Simulation summary

A Mg-on-B substitution adjacent to a C-on-B substitution (Mg(B)–C(B)) in cubic BN [No. 216] (charge 0, atom: C with 4 N at 1.43 to 1.53 Å, part of the defect) was studied in r2SCAN ΔSCF (remark: such values missed their lab check), where its C 1s XPS chemical shift vs. C on the N site (q = -1) equals 8.97 eV, its initial-state component of the C 1s XPS chemical shift, referenced to carbon substituting for nitrogen in the -1 charge state equals 9.18 eV and its final-state screening term in ΔE_B(C 1s) relative to C_N(q = -1) equals -0.21 eV.
An O atom (bonded to 2 In and 1 Ga; 3.47 Å from the defect) at an O vacancy (charge 0; the missing O was bonded to 3 In; nearest metals In at 1.6 Å, In at 1.8 Å, In at 2.3 Å, Ga at 3.6 Å and In at 3.8 Å) in amorphous In-Ga oxide (In:Ga = 3:1) was studied in r²SCAN (remark: such values missed their lab check; a learned potential made the glass), where its ¹⁷O quadrupole coupling constant (C_Q) equals 4.17 MHz and its asymmetry parameter η of the electric field gradient tensor equals 0.04.
Mg on Zr's site next to a vacancy of O in monoclinic ZrO2 [P21/c] (charge -1, spin 1/2, on the O site with 3 Zr at a mean 2.09 Å, about C1 symmetry, nucleus: Mg with 6 O at 2.04 to 2.36 Å, part of the defect, 4.22 Å from the atom with the most spin) was studied in PBEsol on HSE06 geometries, where its magnesium-25 quadrupole coupling constant eQV_zz/h equals 7.45 MHz and its ∫(ρ↑ − ρ↓) dV over the atom's Voronoi cell equals 0.053 electrons.
Be on Ga's site in beta-Ga2O3 [C2/m] (tetrahedral Ga site, charge +1) was studied in HSE, where its smallest eigenvalue of the on-site force-constant matrix of Be equals 7.8 eV/Å², its middle eigenvalue of the on-site force-constant matrix of Be equals 20.4 eV/Å² and its on-site IFC of Be (stiffest axis) equals 20.7 eV/Å².
Within r2SCAN + a Boltzmann size-effect model, Ta3B4 [Immm] ((001) top surface, current in that plane and perpendicular to [100], single crystal with fully diffuse surfaces) (remark: not checked against measurements; its bulk resistivity comes from a calculation that missed its lab check) is found to have a thin-film resistivity at 295 K and 5 nm thickness of 18.5 micro-ohm cm, a thin-film resistivity at 295 K and 10 nm thickness of 14.5 micro-ohm cm and a thin-film resistivity at 295 K and 20 nm thickness of 12.2 micro-ohm cm.
the intermediate in the aqueous cleavage of the Si-N bond of Si(OPO(OH)2)(OH)2-NHSiH3 (a cluster model of nitride in phosphoric acid) by HO2⁻ (keeping its O-O bond) (3 further explicit waters, etchant at 1 mol/L, associative path; at this point: adduct) was studied in B3LYP-D4/C-PCM, where its internuclear distance of the scissile Si–N bond to the leaving group equals 1.951 Å.
the aqueous conversion of [Ru(NO3)(OH)3(H2O)2] (octahedral, triplet, ligand bound by 1 O) to [Ru(NO3)(OH)3(H2O)] (trigonal bipyramidal, singlet, ligand bound by 1 O) (balanced by liquid water; ligand, in any protonation state: nitrate) was studied in r2SCAN-D4/SMD//B3LYP-D4 with no outer waters (remark: not checked against measurements), where its standard-state Gibbs free energy change (25 °C) equals 7.7 kJ/mol.
Within optB86b-vdW on r2SCAN geometries, Si hopping between interstitial positions in tetragonal Nb4N3 [No. 139] (remark: not checked against measurements) is found to have a migration barrier within the (001) plane of 3.53 eV, an E_m (3D), upper bound of 3.97 eV and a formation energy of the highest transition state for Si migration, referenced to bulk Si of 6.42 eV.
Within RPBE//rev-vdW-DF2, the reaction Rh(MeCp)(chd)(g) + 53/2 N2O(g) → Rh(s) + 12 CO2(g) + 5 H2(g) + 53/2 N2(g) + 5/2 H2O(g) (chd: 1,3-cyclohexadiene) (remark: this method missed its lab check, putting depositions too far uphill) is found to have an electronic energy change of the reaction, ΔE of -63.38 eV, a free energy change of the reaction at 200 °C, 1 bar of each gas of -78.14 eV, a free energy change of the reaction at 300 °C, 1 bar of each gas of -80.79 eV and a free energy change of the reaction at 400 °C, 1 bar of each gas of -83.49 eV.
Within HSE, a Sn-vacancy complex (V(C)–Sn(C)) in cubic C [No. 227] (net spin 1 μB at charge +1 and 2 μB at charge 0) (remark: such values missed their lab check) is found to have a 0 K emission peak width (FWHM) for capture of a CBM electron by the +1 charge state of 0.18 eV and a PL FWHM (0 K, hole capture, initial charge 0) of 0.17 eV.
an O atom in an interstitial site at the Σ9 (221) symmetric tilt grain boundary with tilt axis [1-10] in CsCl-type NiAl (one solute atom per 0.74 nm²) was studied in GGA-PBEsol (remark: not checked against measurements; the cut leaves faces that lie above the crystal's plain ones), where its free-surface minus interface segregation energy per solute atom (Rice-Wang, negative = embrittling), with the most stable site on either fracture surface equals -1.18 eV.
Within LAK ΔSCF on r2SCAN geometries, an O atom (of a hydroxyl; neighbours Ga at 1.90 Å (which has 5 O), Zn at 2.02 Å (4 O); H at 0.973 Å; 0.97 Å from the defect) at interstitial H (charge +1; as a hydroxyl; nearest metals Ga at 2.4 Å, Ga at 2.4 Å, Zn at 2.5 Å, Zn at 2.6 Å and Zn at 2.9 Å) in a-Ga-Zn-O (cation ratio Ga:Zn = 1:1) (remark: a learned potential made the glass; without the cell's charged background, about 0.2 eV higher per unit of positive charge) is found to have an oxygen 1s core-level binding energy minus its mean value in the film without defects of 1.15 eV.